electron-impact ion-pair formation from gas-phase SiHF3 giving SiHF2⁺ and F⁻ / r²SCAN-D4//ωB97X-D3(BJ) (remark: not checked against measurements) / thermochemical threshold energy at 0 K 12.08 eV
α-quartz SiO2 (P3221), Mg on Si's site next to Sn on Si's site, net spin 0 μB at charge 0 and 1 μB at charge -1 / HSE06 (remark: it has rearranged away from the named sites; a lower electronic state was found; one vibration describes it poorly; such values missed their lab check) / Huang Rhys factor (charge 0, from the geometry of charge -1) 110 / effective phonon energy (charge 0, along the 0/-1 configuration coordinate) 27 meV / Huang Rhys factor (charge -1, from the geometry of charge 0) 180 / effective phonon energy (charge -1, along the 0/-1 configuration coordinate) 19 meV / emission width at 0 K (electron capture at charge 0) 0.53 eV
lone bismuth (Bi) atom on free-standing monolayer h-BN with a six-atom vacancy cluster forming one ring, adsorbed state, 66-atom supercell of the sheet / r²SCAN+rVV10 / highest filled level relative to the vacuum (on the atom's side) -5.03 eV / lowest empty level relative to the vacuum (on the atom's side) -3.57 eV
gas-phase dissociation Hmmp → CH3OCH2C(CH3)2 + OH, parent molecule: 1-methoxy-2-methyl-2-propanol / ωB97M-V//ωB97X-D3(BJ) (remark: not checked against measurements) / bond dissociation energy at 0 K 4.13 eV
Cl diffusion along the coincidence interface of Mo(110) with Ti-terminated TiN(111), lattices matched 14:13 by surface cells, in-plane rotation 0.8°, TiN lattice strained to fit by 0.2% and -2.7% / r²SCAN (remark: this method missed its lab check; an idealized interface) / energy of the substitutional Cl above the most stable state of Cl there 0.00 eV / energy of the Cl interstitial or interstitialcy above the most stable state of Cl there 0.44 eV
m-phase HfO2(001) contacted on both sides by TaC(001), O atom (bonded to 3 Hf at 2.06 to 2.14 Å; 5.4 Å into the monoclinic HfO2(001) from the electrode's outer plane) in a stack / LAK ΔSCF on r²SCAN geometries (remark: atoms' shifts narrowly missed their lab check; one small model of the interface; the oxide's binding energies are probably too high) / core-level O 1s binding energy (from the Fermi level, calibrated to one measured line) 531.32 eV
NCO⁻ + BH2 fragmentation channel in DEA to gaseous BH2(NCO) / CCSD(T)//ωB97X-D3(BJ) (remark: not checked against measurements) / thermochemical threshold energy at 0 K 2.29 eV
bare, unpassivated (0001) surface of the α polymorph of Al2O3, Ti atom (bonded to 4 O, and to 3 O of the surface) of intact adsorbed Ti(OiPr)4, surface coverage 0.73 nm⁻² / HSE06 ΔSCF on r²SCAN+rVV10 geometries (remark: its lab check passed, but had no case like this; its calibration, in a metal, may not carry over; less sure, as electrons probably drifted into a level that the hole pulls down; less sure for a transition metal in a compound) / core-level Ti 2p3/2 binding energy (from the vacuum level of the adsorbate-free surface, calibrated to one measured line) 463.79 eV